skutterudite EuFe₄P₁₂ by DFT (r2SCAN) => Im ε_inter at ħω = 3 eV 18, Im ε_inter at ħω = 5 eV 19
KBe2F5 in C2 by hybrid DFT (HSE06) => computed band gap 9.7 eV
LaCeGeCl₂ in P3m1 by r²SCAN+rVV10 => distance to the convex hull 0.0 meV atom⁻¹, atomisation energy per atom 5.01 eV/atom, ρ_calc 4.88 g/cm³
YRhPt₂Si₂ (yttrium rhodium platinum silicide) in P3̄m1 by DFT (r2SCAN) => formation energy from the elements -1.1 eV/atom